Q: What does transition-state theory on optB88-vdW//r²SCAN+rVV10 give for SiH3(NSi2H6) adsorbed on methylated amorphous SiO2 with 2.8 Si-CH3/nm² and 1.4 OH/nm² (model of SiOCH) (1.45 nm² cell, gas at 10 Pa) (remark: not checked against measurements; one patch of a glass that a learned potential made; the slab may have a lower form)?
A: The base-10 logarithm of the equilibrium fractional coverage of the intact adsorbate at 250 °C, without reactions is -6.0.

Task: estimate the HSE06 on r²SCAN geometries result for an O atom (bonded to 2 Ga and 1 Zn; 3.42 Å from the defect) at an O vacancy holding one H (charge +1; as H on metal; the missing O was bonded to 2 In, 1 Ga and 1 Zn; nearest metals Ga at 1.9 Å, Zn at 2.5 Å, In at 2.7 Å, In at 3.1 Å and In at 3.6 Å) in amorphous 3:2:1 indium-gallium-zinc oxide (remark: such values missed their lab check; a learned potential made the glass).
Answer: ¹⁷O C_Q 3.26 MHz

Q: What does transition-state theory on ωB97M-V//r²SCAN+rVV10 give for MoO2Cl2 adsorbed on a full inhibitor layer of butanethiol (bound by BuSH + OH* → C4H9S* + H2O; 3.3 per nm²), less one molecule per cell, on amorphous HfO2 surface with an OH density of 6.7 nm⁻² (1.19 nm² cell, gas at 10 Pa) (remark: not checked against measurements; one patch of a glass that a learned potential made; with estimated vibrations)?
A: The base-10 logarithm of the equilibrium fractional coverage of the intact adsorbate at 400 °C, without reactions is -4.8.

Task: estimate the HSE06 on r²SCAN geometries result for a Ga atom (bonded to 4 O; 2.86 Å from the defect) at interstitial H (charge -1; as a hydroxyl; nearest metals Ga at 2.3 Å, In at 2.5 Å, Ga at 2.6 Å, In at 2.8 Å and Ga at 2.9 Å) in amorphous In-Ga-Zn oxide (In:Ga:Zn = 1:2:1) (remark: such values missed their lab check; a learned potential made the glass; it may ionize in a larger cell; metals trap two of the electrons, and in HSE06 such forms are almost never as stable as charge +1; includes a lasting rearrangement of the glass).
Answer: C_Q(⁷¹Ga) 18.8 MHz

Q: What does ωB97X-D3(BJ) give for the reactant-side complex (gas-phase protolysis, TaF5 + HCl → TaClF4 + HF) (singlet)?
A: The hydrogen–fluorine distance for the bond that the reaction forms is 2.49 Å and the Mayer bond index of the H-F bond that the reaction creates is 0.00.

Q: What does r²SCAN+rVV10 give for the reaction N-H* + SiHCl3 → N-SiCl3* + H2 (first ligand exchange) on β-Si3N4(0001) with NH2 at 6.0 × 10¹⁴ cm⁻² and NH at 6.0 × 10¹⁴ cm⁻² (1.50 nm² cell)?
A: The ZPE(TS) − ZPE(adsorbed reactants) is -0.11 eV, the vibrational zero-point contribution to the saddle-point energy relative to the reactants at infinite separation is -0.08 eV, the ZPE correction to E_ads (before reaction) is 0.03 eV and the ZPE(separated products) − ZPE(separated reactants) is -0.22 eV.

Q: What does HSE06-D3(BJ)//r²SCAN+rVV10 with a ωB97M-V cluster correction give for the etch step (*Ge)2SiCl2 + HCl(g) → (*Ge)SiCl3 + *GeH (HCl breaking the Si-Ge back bond; once the site has reacted with 1 HCl) on Si0.5Ge0.5(100)-(2×1), with one Cl on each dimer atom (at the Si that starts bonded to Cl at 2.05, Cl at 2.07, Ge at 2.40 and Ge at 2.41 Å, whose 2.41 Å bond breaks, 1.22 nm² cell) (remark: not checked against measurements; includes the strain of a crowded layer; one random arrangement of the alloy; other bonds change too)?
A: The E(product) − E(separated reactants) is 0.59 eV.

Task: estimate the PBE0-D3(BJ) result for gaseous RhCp(vtms)(CO) (vtms: vinyltrimethylsilane).
Answer: permanent electric dipole moment 1.80 D, E(HOMO) -5.88 eV, theoretical H-L gap 5.12 eV, zero-point vibrational energy 653.3 kJ mol⁻¹, S° at T = 298 K 555 J/(mol K) and ω of the strongest IR band (harmonic) 2088 cm⁻¹

Task: estimate the r2SCAN result for an O atom (bonded to 1 In and 2 Ga; to 1 In, 2 Ga and 1 Zn without the defect; 3.44 Å from the defect) at interstitial H (charge -1; as H on metal; nearest metals Ga at 1.7 Å, Zn at 1.8 Å, Ga at 2.5 Å, In at 2.9 Å and In at 3.2 Å) in amorphous InGaZnO4 (cooled at 3 K/ps) (remark: not checked against measurements; a learned potential made the glass; usually not the lowest form at this charge; without the cell's charged background, about 0.2 eV higher per unit of positive charge; with the core hole its sign may differ).
Answer: initial-state contribution to the O 1s binding energy shift from the average over O atoms in the defect-free film 0.12 eV and defect-induced initial-state shift in the O 1s binding energy of the same atom -0.07 eV

Q: What does r2SCAN give for WCoB (space group Pnma) (r2SCAN structure, axes b < a < c)?
A: The ρλ along the a axis at constant λ is 52.3 ×10⁻¹⁶ Ω m², the product of bulk resistivity and electron mean free path for current along b, with constant mean free path is 26.9 ×10⁻¹⁶ Ω m², the ρ₀λ product along c (constant mean free path approximation) is 46.8 ×10⁻¹⁶ Ω m² and the ratio λ/⟨σ⟩ of mean free path to direction-averaged conductivity (constant λ) is 38.7 ×10⁻¹⁶ Ω m².

Task: estimate the r²SCAN with HSE06 band edges result for interstitial Ni in wurtzite ZnO (space group P63mc) (remark: a lower state may be missing; less sure for a partly filled d or f shell; a charge may not be stable; the host's gap may be too narrow).
Answer: (+/2+) CTL above the VBM 2.08 eV, (+/2+) CTL below the CBM 0.46 eV, (0/+) CTL above the VBM 2.32 eV and (0/+) CTL below the CBM 0.23 eV

Task: estimate the ωB97M-V//ωB97X-D3(BJ) result for the breakup of the free IBr⁺ molecular ion into atomic iodine and Br⁺ (remark: not checked against measurements).
Answer: 0 K dissociation energy 3.63 eV

Q: What does HSE06 on r²SCAN geometries give for β-Ga2O3 (C2/m) with 8.33% Ce occupancy of the Ga sublattice (N_Ce = 3.2×10²¹ cm⁻³) (periodic array of neutral dopants, site beside 6 O, at the undoped r2SCAN lattice, no spin-orbit coupling) (remark: not checked against measurements)?
A: The ΔEC on doping (host-core aligned) is 0.311 eV, the spectral weight retained by the conduction band edge is 82 %, the Ce character of the CBM is 1.8 % and the difference in conduction band edge energy between spin channels (minority minus majority) is -0.002 eV.

Task: estimate the HSE06 ΔSCF on r²SCAN+rVV10 geometries result for a surface Zr atom (bonded to 6 O, and to O of the adsorbate; 0.8 Å below the adsorbate-free surface's top heavy atom; one of 2 alike) beside intact adsorbed acetic acid on bare, unpassivated (-111) surface of the monoclinic polymorph of ZrO2 (coverage 0.75 per nm²) (remark: its lab check passed, but had no case like this; at best metastable, as a reacted form is lower; less sure for a transition metal in a compound).
Answer: Zr 3d5/2 core-level shift with respect to the substrate line -0.09 eV

Q: What does r²SCAN-D4//ωB97X-D3(BJ) give for the gas-phase dissociation Hdmamp → dmamp + H (parent molecule: 1-dimethylamino-2-methyl-2-propanol, dmamp: 1-dimethylamino-2-methyl-2-propoxyl radical) (remark: not checked against measurements)?
A: The energy required to break the bond at T = 0 K is 4.05 eV.

Q: What does ωB97X-D3(BJ) give for gaseous SnH2(OH)2⁺ (doublet, cation of: dihydridodihydroxotin)?
A: The distance from the tin centre to a ligand hydrogen atom is 1.669 Å, the distance from the tin centre to a ligand oxygen atom is 2.024 Å, the θ(H–Sn–H) is 133 °, the H-Sn-O bond angle (min.) is 106 °, the maximum H–Sn–O valence angle is 113 ° and the θ(O–Sn–O) is 67 °.

Task: estimate the ωB97M-V without VV10//ωB97X-D3(BJ) result for gaseous PBr (name: phosphorus monobromide) (remark: not checked against measurements).
Answer: isotropic static electronic polarizability 7.24 Å³

Task: estimate the ωB97X-D3(BJ) result for the gas-phase abstraction RhCl(CO)2 + H → Rh(CO)2 + HCl.
Answer: Hirshfeld charge q(Rh) in the first product 0.03 e, length of the newly formed H–Cl bond in the second product 1.28 Å and Mayer's bond order for the new hydrogen-chlorine bond in the second-listed product 0.99

Task: estimate the r²SCAN ΔSCF on r²SCAN+rVV10 geometries result for a Cl atom (in ClMoO2; bonded to Mo) of the adsorbed product of the step S-H* + MoO2Cl2 → S-MoO2Cl* + HCl on zinc-blende ZnS(110), with one H2S for each top Zn, a third of them split into SH and H (coverage 0.82 per nm²) (remark: its lab check passed, but had no case like this; the surface is metastable, as it has a lower form; the product may have lower forms).
Answer: Cl 2p3/2 BE (vs. E_vac of the adsorbate-free surface, one-point calibration to experiment) 204.17 eV

Task: estimate the harmonic transition-state theory on r²SCAN+rVV10//rev-vdW-DF2 result for SiF* + * → F* + Si* on Ru(0001), with * a surface site (remark: the same calculation in rev-vdW-DF2 missed its lab check on barriers).
Answer: lg(k_fwd/s⁻¹) at 200 °C -6.0, lg(k_fwd/s⁻¹) at 300 °C -2.7, lg(k_fwd/s⁻¹) at 400 °C -0.3 and log₁₀(k_−1/s⁻¹), reverse step, per site with θ = 1 for each reacting adsorbate, T = 300 °C 8.0

Q: What does RPBE on r²SCAN geometries give for an Zr atom occupying an Ta site in amorphous Ta36Si14N50 (mean over sites) (remark: not checked against measurements; a learned potential made the glass; only 1 site gave a value)?
A: The E_sub (vs. bulk Zr and bulk Ta) is -0.61 eV.

Task: estimate the r2SCAN result for an In atom (bonded to 6 O; 3.80 Å from the defect) at an O vacancy (charge 0; the missing O was bonded to 3 In and 1 Zn; nearest metals In at 1.7 Å, In at 2.1 Å, Zn at 2.4 Å, In at 2.7 Å and Zn at 3.1 Å) in amorphous 4:2:3 indium-gallium-zinc oxide (remark: not checked against measurements; a learned potential made the glass; it may ionize in a larger cell; with the core hole its sign may differ).
Answer: initial-state contribution to the In 1s binding energy shift from the average over In atoms in the defect-free film -0.21 eV and defect-induced initial-state shift in the In 1s binding energy of the same atom 0.14 eV

Task: estimate the HSE06 on r²SCAN+rVV10 geometries result for tetragonal (P42/nmc) Hf0.5Zr0.5O2:Y with Y at a cation-site fraction of 6.25% and compensating V_O at an O-site fraction of 1.56% (clamped to the polar phase's (001) plane at +3% biaxial strain, in its own lowest orientation, one quasi-random Hf15Zr15Y2O63 cell) (remark: the same calculation in r2SCAN+rVV10 missed its lab check; the tetragonal cell is distorted, and is tetragonal only on average).
Answer: energy relative to the polar orthorhombic Pca2_1 film -17.0 meV per formula unit

Q: What does harmonic transition-state theory on rev-vdW-DF2 give for the Cl-transfer step from adsorbed AlCl2 to the Co(0001) surface, AlCl2* → AlCl* + Cl* (remark: this method missed its lab check on barriers)?
A: The lg(k_fwd/s⁻¹) at 200 °C is 12.0, the lg(k_fwd/s⁻¹) at 300 °C is 12.0, the lg(k_fwd/s⁻¹) at 400 °C is 12.0 and the log₁₀(k_−1/s⁻¹), reverse step, per site with θ = 1 for each reacting adsorbate, T = 300 °C is 9.7.